Computed values

the reaction NiCp2(g) + 3 SiH2I2(g) → NiSi2(s) + CpH(g) + 5/2 C2H4(g) + SiI2(g) + 2 I2(g); r2SCAN+rVV10//rev-vdW-DF2 (remark: this method missed its lab check, putting depositions too far uphill); electronic reaction energy 2.40 eV; reaction free energy with each gas at 1 bar (200 °C) 1.00 eV; reaction free energy with each gas at 1 bar (300 °C) 0.66 eV; reaction free energy with each gas at 1 bar (400 °C) 0.33 eV
α-cristobalite SiO2(101) with 4.9 single silanols per nm², band of the skeletal bend at CH bonded to two C and Hf (mixed with the bend of CH bonded to two C and Hf; skeletal bend at Hf bonded to five C, N and two O; the higher in wavenumber of 2 such; 2 modes per cell) at the reacting site before the step O-Hf(C5H5)(NMe2)(OH)* + H2O → O-Hf(C5H5)(OH)2* + HNMe2 (earlier: HfCp(NMe2)3 binds at O-H and loses NMe2 as HNMe2, then H2O replaces the grafted group's NMe2 with OH, releasing HNMe2), 1.6 nm² cell; rev-vdW-DF2 (remark: such values missed their lab check in r2SCAN+rVV10); harmonic wavenumber (intensity-weighted mean) 835 cm-1
Ge(100)-(2×1), with one SH and one H on each dimer, and every SH on the same side of the row, recoil ejection of GeH from the surface, kick along the outward normal to the group GeH as a whole, which has 3 Ge-Ge bonds to the surface and whose Ge lies 2.34 Å below the highest atom, 1.28 nm² cell at 0 K, one trajectory after a recoil of 7.901 eV; r2SCAN molecular dynamics; kinetic energy of the GeH along the normal (at 126.38 fs) 1.20 eV; kinetic energy of the GeH along the normal (at 156.99 fs) 0.93 eV; kinetic energy of the GeH along the normal (at 190.96 fs) 0.72 eV; kinetic energy of the GeH along the normal (at 228.43 fs) 0.63 eV
Ta2N (P-31m), interstitial V; RPBE on r2SCAN geometries (remark: not checked against measurements); solution energy (against bulk V) 6.30 eV
fluorinated alpha-Al<sub>2</sub>O<sub>3</sub>(0001), 10.2 F/nm², ligand transfer F* + Sn(acac)2 → acac* + SnF(acac), which hands acac to a top Al atom (originally bonded to 2 O and 2 F), 1.37 nm² cell; r2SCAN+rVV10 (remark: this method missed its lab check on barriers; a lower path may exist; a more strongly bound state lies off this path; the saddle covers only part of the step; the saddle may be that of another motion; the starting site has a lower form); overall barrier (largest rise from any state to a later one, desorption included) 1.06 eV
amorphous indium gallium zinc oxide with an atomic ratio of In:Ga:Zn = 1:4:1, O atom (bonded to 2 Ga and 1 Zn at 1.77 to 1.95 Å), defect-free, quenched sample 6; r2SCAN meta-GGA (remark: such values missed their lab check; a learned potential made the glass); quadrupole coupling C_Q of ¹⁷O 4.04 MHz; field-gradient asymmetry η 0.77
reaction Al(N(CH3)2)3* → Al(N(CH3)2)2* + N(CH3)2* on Al-terminated θ-CuAl2(001) precovered with 3.8 N(CH3)2 per nm², 1.83 nm² cell; harmonic transition-state theory on RPBE//rev-vdW-DF2 (remark: the surface itself rearranges; the layer rearranges into a higher form than its reference, and a lower one may exist; may be too fast, as any rise to the separated fragments isn't counted; the reactant is unbound in this method, so this means little); log10 of the forward rate constant in s⁻¹ (200 °C) 0.9; log10 of the forward rate constant in s⁻¹ (300 °C) 3.0; log10 of the forward rate constant in s⁻¹ (400 °C) 4.4
amorphous In-Ga oxide (In:Ga = 1:2), O atom (bonded to 1 In and 2 Ga; 2.44 Å from the defect) at interstitial H (charge -1; as a hydroxyl; nearest metals Ga at 2.3 Å, Ga at 2.5 Å, In at 2.5 Å, Ga at 2.9 Å and In at 3.0 Å); r2SCAN meta-GGA (remark: such values missed their lab check; a learned potential made the glass; metals trap two of the electrons, and in HSE06 such forms are almost never as stable as charge +1; includes a lasting rearrangement of the glass; the sign means little, as η is near 1); quadrupole coupling C_Q of ¹⁷O 3.04 MHz; field-gradient asymmetry η 1
the reaction Rh(acac)3(g) + 69/4 O2(g) → Rh(s) + 15 CO2(g) + 21/2 H2O(g), acac: acetylacetonate; rev-vdW-DF2 (remark: this method missed its lab check, putting depositions too far uphill); electronic reaction energy -70.64 eV; reaction free energy with each gas at 1 bar (200 °C) -75.08 eV; reaction free energy with each gas at 1 bar (300 °C) -76.05 eV; reaction free energy with each gas at 1 bar (400 °C) -77.01 eV
reaction Hf(HN(CH3)2)(N(CH3)2)2CpN* → Hf(N(CH3)2)2CpN* + HN(CH3)2* on Hf/N-terminated HfN(100); optB88-vdW//rev-vdW-DF2 (remark: the same calculation in rev-vdW-DF2 missed its lab check; the barrier may be far too high, as the path may not begin at the reactant's lowest pose); activation barrier from the adsorbed reactant 1.02 eV
amorphous In-Zn oxide (In:Zn = 1:5), O atom (bonded to 1 In and 3 Zn; 3.92 Å from the defect) at an O vacancy (charge 0; the missing O was bonded to 1 In and 3 Zn; nearest metals Zn at 1.7 Å, Zn at 1.9 Å, Zn at 2.0 Å, In at 2.6 Å and Zn at 3.1 Å); r2SCAN meta-GGA (remark: not checked against measurements; a learned potential made the glass; it may ionize in a larger cell; with the core hole its sign may differ); initial-state O 1s binding-energy shift (relative to its element's mean in the defect-free film) -0.10 eV; initial-state O 1s binding-energy shift (relative to the same atom without the defect) -0.17 eV
HCl adsorbed on Ni-terminated δ-Ni2Si(100) (axes b < a < c) precovered with 3.8 SiCl per nm², 1.05 nm² cell; rev-vdW-DF2; shortest bond from adsorbate Cl to surface Ni 2.33 Å; Cl-H bond length within the adsorbate 1.32 Å
F diffusion along the coincidence interface of Ru(0001) with Si-terminated 3C-SiC(111), matched at 4:3 surface cells, rotated by 30°, SiC strained by 1.4% and 1.4%; DFT (PBEsol) (remark: the same calculation in r2SCAN missed its lab check; an idealized interface; not relaxed in its magnetic state); segregation energy from its most stable site in bulk Ru (negative if bound) -2.83 eV
glassy SiO_x at x = 1.5 (Si<sub>44</sub>O<sub>66</sub> structural model), reaction Si-O + H2 → Si-H + H-O of one molecule with one Si-O bond, at one 1.65 Å bond picked for a low product, with the attacked Si bonded to 2 O and 2 Si, and the leaving O to 2 Si at an angle of 153° to the bond, at the transition state; r2SCAN+rVV10 (remark: the glass is a bond-switching model); Bader charge of the attacked Si 1.78 e; Bader charge of the leaving O -1.51 e; Bader charge of the molecule's attacking H -0.57 e; Bader charge of the transferred H 0.51 e
beta-gallium sesquioxide (C2/m, no. 12), K<sub>Ga</sub> center, on the Ga site with 4 O neighbours at a mean 1.84 Å, net spin 4 μB at charge +2 and 3 μB at charge +1, in a metastable form at charge +1; HISS (remark: the same atoms are lower as another defect; the spin is unsure; such values missed their lab check); relaxation energy (charge +2, from the geometry of charge +1) 1.32 eV; Huang Rhys factor (charge +2, from the geometry of charge +1) 34; effective phonon energy (charge +2, along the +2/+1 configuration coordinate) 33 meV; relaxation energy (charge +1, from the geometry of charge +2) 1.41 eV; Huang Rhys factor (charge +1, from the geometry of charge +2) 35; effective phonon energy (charge +1, along the +2/+1 configuration coordinate) 36 meV
wurtzite AlN alloyed with Ga and Gd at 12.5% and 12.5% of the cation sites, respectively, stress-free, one quasi-random Al36Ga6Gd6N48 cell, uniform polarization reversal through the layered hexagonal structure; r2SCAN meta-GGA; spontaneous polarization (half the charge switched along c) 125.3 μC/cm²
Pd atom dissolved interstitially in amorphous W<sub>2</sub>C, relaxed from the largest voids, mean over sites; r2SCAN meta-GGA (remark: this method missed its lab check; a learned potential made the glass; the glass settled further at some sites; an estimate, as the glass settled further at some sites; single hops understate the barrier to diffusion); solution energy at the easiest hop's saddle (against bulk Pd) 2.91 eV
monoclinic hafnium(IV) oxide (P2<sub>1</sub>/c, no. 14), Os<sub>Hf</sub> center, charge -3, spin 1/2, about C1 symmetry, nucleus: O with 1 Os at 2.08 Å and 3 Hf at 2.10 to 2.22 Å, 2.08 Å from the atom with the most spin; r2SCAN on HSE06 geometries (remark: this charge is never the stable one); quadrupole coupling eQVzz/h of ¹⁷O -3.01 MHz; net spin on the atom (in its Voronoi cell) 0.011 electrons
gas-phase reaction WO(NH<sub>2</sub>)<sub>2</sub>Cl<sub>2</sub> + NH<sub>3</sub> → WO(NH<sub>2</sub>)<sub>3</sub>Cl + HCl; ωB97M-V//ωB97X-D3(BJ) (remark: this method missed its lab check on activation energies); activation enthalpy at 298 K (from separated reactants, singlet path) 33.0 kJ/mol
cubic PtAl (P2<sub>1</sub>3, no. 198), freestanding 0.73 nm thick membrane with (100) surface orientation, made, 6 atomic layers, both faces Al/Pt-terminated and cut 0.92 Å above the next Al/Pt layer, with 4.2 Cl atoms/nm² adsorbed in an ordered layer on the top face, 300 K, current along the more conductive in-plane <100> axis, by projection on atomic spheres; r2SCAN meta-GGA; share of the ballistic conductance (on the adsorbed Cl) 2.9 %; share of the ballistic conductance (layer 1 from the top, Al/Pt) 17.0 %; share of the ballistic conductance (layer 2 from the top, Al/Pt) 18.8 %; share of the ballistic conductance (layer 3 from the top, Al/Pt) 15.4 %; share of the ballistic conductance (layer 4 from the top, Al/Pt) 13.5 %; share of the ballistic conductance (layer 5 from the top, Al/Pt) 17.5 %
hydroxylated monoclinic ZrO2(-111), with 4.5 bridging OH per nm², Cl atom (in Cl3Ti; bonded to Ti) of the adsorbed product of the step O-H* + TiCl4 → O-TiCl3* + HCl, coverage 0.75 per nm²; HSE06 ΔSCF on r2SCAN+rVV10 geometries (remark: not checked against measurements; the product may have lower forms); core-level Cl 2p3/2 binding-energy shift (relative to Cl bonded to Ti in gaseous TiCl4) -3.30 eV
free-standing (001) slab of polar orthorhombic (Pca21) Hf<sub>0.5</sub>Zr<sub>0.5</sub>O<sub>2</sub> with 6 cation layers, polar axis c, Hf and Zr in alternate planes, 1×2 cell, with 2 × (OH⁻ added on the positive face and H⁺ added on the negative face), doped with 1 Y for Hf and 1 interstitial H per 53 Å² cell, dopants in the middle layers; r2SCAN on r2SCAN+rVV10 geometries (remark: not checked against measurements; sensitive to the arrangement of H; its sign can depend on which middle layer the dopants took); change on doping in the vacuum-level step (polarization's positive face minus polarization's negative face) 0.20 eV
GaAs (F-43m) with 6.25% of the As atoms replaced by Sb (1.4×10²¹ cm⁻³), periodic array of neutral dopants, at the undoped r2SCAN lattice, no spin-orbit coupling; r2SCAN meta-GGA (remark: not checked against measurements); number of free carriers per dopant in the host's bands 0.00
cubic common salt (Fm-3m, no. 225), in tension along [100], other stresses relaxed; r2SCAN meta-GGA; lowest phonon frequency (over a small supercell's wavevectors without the translations, negative if imaginary, at 9.4% tensile strain) 1.17 THz; lowest phonon frequency (over a small supercell's wavevectors without the translations, negative if imaginary, at 10% tensile strain) 0.42 THz